- BaCdOSe in P6_3mc, +1.5% biaxial strain in the (0001) plane: r2SCAN+D4 atomic volume 26 Å³/atom
- NbNi2 in Immm: GGA-PBEsol bulk modulus K 218 GPa